Computed values

formula & symmetry & system & method & result \\
\hline
Sc2GaN3 & Immm & - & HSE06 hybrid DFT & theoretical energy gap 1.99 eV \\
Pb3O4 & Pbam & +1.5% biaxial strain in the (100) plane, other dimensions held & M06-SX & theoretical minimum direct energy gap 2.874 eV \\
Cl$_{2}$CsIn & C2/c, no. 15 & using the CsInBr$_{2}$ cell parameters & r2SCAN meta-GGA & mean clamped-ion dielectric constant 2.884; orientationally averaged refractive index in the long-wavelength limit 1.698 \\
Ta2PtAl3 & R-3m & - & PET-MAD-S 1.6 (machine-learned potential) & incompressibility 180 GPa \\
CaSe$_{2}$Zn & R$\bar{3}$m, no. 166 & - & SG4 & elastic modulus C$_{13}$ 43.72 GPa; elastic modulus C$_{33}$ 108.4 GPa; elastic modulus C$_{44}$ 27.56 GPa; Poisson's ratio (Voigt–Reuss–Hill average) 0.325; isotropic aggregate V$_{P}$ 4.442 km/s; isotropic aggregate V$_{S}$ 2.262 km/s \\
Ba4AuGa & P4/mmm & - & r2SCAN meta-GGA & electrical resistivity at 300 K 77.9 micro-ohm cm \\
Co2Al2Si & P-3m1 & - & MACE-MPA-0 (machine-learned potential) & volume 13.0 Å³ per atom \\
LiTlZrF6 & P312 & - & HSE06 hybrid DFT & theoretical energy gap 6.82 eV \\